DFT results

compound & system & method & remark & result \\
\hline
near-interface V_Si at the polar faces of 4H-SiC under nitrided SiO$_2$ & 6.4 Å into the 4H-SiC from interface 2, the C face, (000-1), of 4H-SiC against nitrided SiO2, at a site bonded to 4 C & HSE06 hybrid DFT & one site in one model; this method missed its lab check & transition level above valence band of amorphous SiO2 (-2/-3) 5.05 eV; transition level below conduction band of amorphous SiO2 (-2/-3) 2.42 eV \\
Ge vacancy near the SiO$_2$/Si$_{0.75}$Ge$_{0.25}$(110) interface (Si$_{0.75}$Ge$_{0.25}$ strained to Si) & at a depth of 2.9 Å in the Si$_{0.75}$Ge$_{0.25}$ from interface 1, with 1 Ge + 3 Si as nearest neighbors & HSE06 hybrid DFT & one site in one model; one charge is only metastable; the defect moves or rebonds away from this site; not converged with the cell's size; this method missed its lab check & transition level above valence band of amorphous SiO2 (-2/-3) 5.08 eV; transition level below conduction band of amorphous SiO2 (-2/-3) 2.40 eV \\
near-interface V_N, SiO$_2$ on the polar faces of GaN & in GaN, 0.7 Å from interface 2 (GaN (000$\bar{1}$), N face, against SiO$_2$), 3 Ga + 1 Si neighbours & HSE06 hybrid DFT & one site in one model; one charge is only metastable; the defect moves or rebonds away from this site; this method missed its lab check & transition level above valence band of amorphous SiO2 (+1/-1) 4.67 eV; transition level below conduction band of amorphous SiO2 (+1/-1) 2.80 eV \\